Simulation summary

* a-In-Zn-O (cation ratio In:Zn = 1:2), O atom (bonded to 1 In and 3 Zn; 3.71 Å from the defect) at interstitial H (charge -1; as a hydroxyl; nearest metals Zn at 2.4 Å, In at 2.4 Å, In at 2.8 Å, Zn at 3.0 Å and In at 3.0 Å): HSE06 on r2SCAN geometries (remark: such values missed their lab check; a learned potential made the glass; it may ionize in a larger cell; metals trap two of the electrons, and in HSE06 such forms are almost never as stable as charge +1) ¹⁷O QCC (C_Q) 3.04 MHz
* amorphous InGaZnO$_4$ with a low mass density of 5.53 g cm⁻³, O atom (bonded to 1 In, 2 Ga and 1 Zn; 3.46 Å from the defect) at an O vacancy holding two H (charge +2; as one H on metal and a hydroxyl; the missing O was bonded to 1 In and 2 Ga; nearest metals Ga at 1.7 Å, In at 2.2 Å, Ga at 2.5 Å, Zn at 3.0 Å and Ga at 3.5 Å): r²SCAN (remark: such values missed their lab check; a learned potential made the glass) ¹⁷O QCC (C_Q) 2.27 MHz, η (EFG) 0.33
* a-In-Ga-O (cation ratio In:Ga = 3:1), O atom (bonded to 3 In; 2.72 Å from the defect) at an O vacancy holding one H (charge -1; as H on metal; the missing O was bonded to 3 In and 1 Ga; nearest metals In at 2.1 Å, Ga at 2.2 Å, In at 2.5 Å, In at 2.7 Å and In at 3.7 Å): r²SCAN (remark: such values missed their lab check; a learned potential made the glass; it may ionize in a larger cell; metals trap two of the electrons, and in HSE06 such forms are almost never as stable as charge +1) ¹⁷O QCC (C_Q) 5.50 MHz, η (EFG) 0.31
* amorphous 1:2:1 indium-gallium-zinc oxide, O atom (bonded to 1 In and 2 Ga; 3.86 Å from the defect) at an O vacancy holding one H (charge -1; as H on metal; the missing O was bonded to 3 Ga; nearest metals Ga at 1.4 Å, Zn at 2.0 Å, Ga at 2.3 Å, Zn at 3.0 Å and Ga at 3.2 Å): r²SCAN (remark: such values missed their lab check; a learned potential made the glass; metals trap two of the electrons, and in HSE06 such forms are almost never as stable as charge +1) ¹⁷O QCC (C_Q) 5.74 MHz, η (EFG) 0.54
* amorphous 1:3:2 indium-gallium-zinc oxide, O atom (bonded to 1 In, 2 Ga and 1 Zn; 3.99 Å from the defect) at interstitial H (charge +1; as a hydroxyl; nearest metals Zn at 2.4 Å, In at 2.5 Å, In at 2.8 Å, Ga at 2.9 Å and Zn at 2.9 Å): LAK on r2SCAN geometries (remark: such values missed their lab check; a learned potential made the glass) ¹⁷O QCC (C_Q) -2.15 MHz
* Ga$_2$O$_3$ in the amorphous state, O atom (bonded to 3 Ga; 3.08 Å from the defect) at an O vacancy (charge 0; the missing O was bonded to 3 Ga; nearest metals Ga at 1.3 Å, Ga at 1.7 Å, Ga at 3.0 Å, Ga at 3.2 Å and Ga at 3.3 Å): LAK on r2SCAN geometries (remark: such values missed their lab check; a learned potential made the glass; includes a lasting rearrangement of the glass) ¹⁷O QCC (C_Q) 6.20 MHz
* amorphous In-Zn oxide (In:Zn = 5:1), O atom (bonded to 4 In; 3.19 Å from the defect) at an O vacancy holding one H (charge -1; as H on metal; the missing O was bonded to 3 In; nearest metals In at 1.9 Å, In at 2.0 Å, In at 2.4 Å, In at 2.7 Å and Zn at 4.0 Å): LAK on r2SCAN geometries (remark: such values missed their lab check; a learned potential made the glass; the structure isn't a minimum in HSE06; it may ionize in a larger cell; metals trap two of the electrons, and in HSE06 such forms are almost never as stable as charge +1; the sign means little, as η is near 1) ¹⁷O QCC (C_Q) -2.07 MHz
* amorphous In2O3, O atom (bonded to 4 In; 3.92 Å from the defect) at an O vacancy (charge +2; the missing O was bonded to 4 In; nearest metals In at 2.2 Å, In at 2.4 Å, In at 2.4 Å, In at 2.7 Å and In at 4.0 Å): LAK on r2SCAN geometries (remark: such values missed their lab check; a learned potential made the glass) ¹⁷O QCC (C_Q) -1.62 MHz
* amorphous 5:1:3 indium-gallium-zinc oxide, O atom (bonded to 1 In, 1 Ga and 2 Zn; 2.89 Å from the defect) at an O vacancy (charge 0; the missing O was bonded to 2 In and 2 Zn; nearest metals Zn at 1.7 Å, Zn at 1.8 Å, In at 2.4 Å, In at 2.7 Å and Zn at 2.7 Å): LAK on r2SCAN geometries (remark: such values missed their lab check; a learned potential made the glass) ¹⁷O QCC (C_Q) 2.35 MHz
* amorphous In-Ga-Zn oxide (In:Ga:Zn = 1:1:2), O atom (bonded to 3 In; 3.54 Å from the defect) at an O vacancy holding one H (charge -1; as H on metal; the missing O was bonded to 3 In and 1 Zn; nearest metals Zn at 1.9 Å, In at 2.2 Å, In at 2.6 Å, In at 3.1 Å and Zn at 3.7 Å): LAK on r2SCAN geometries (remark: such values missed their lab check; a learned potential made the glass; metals trap two of the electrons, and in HSE06 such forms are almost never as stable as charge +1; includes a lasting rearrangement of the glass) ¹⁷O QCC (C_Q) 3.32 MHz
* amorphous In-Ga oxide (In:Ga = 1:2), O atom (bonded to 3 Ga; 1.97 Å from the defect) at interstitial H (charge +1; as a hydroxyl; nearest metals Ga at 2.4 Å, Ga at 2.4 Å, Ga at 2.7 Å, Ga at 2.8 Å and Ga at 3.0 Å): r²SCAN (remark: such values missed their lab check; a learned potential made the glass; includes a lasting rearrangement of the glass) ¹⁷O QCC (C_Q) 5.52 MHz, η (EFG) 0.49
* amorphous In-Zn oxide (In:Zn = 1:5), O atom (bonded to 4 Zn at 1.99 to 2.12 Å), defect-free, quenched sample 1: r²SCAN (remark: such values missed their lab check; a learned potential made the glass) ¹⁷O QCC (C_Q) -2.29 MHz, η (EFG) 0.35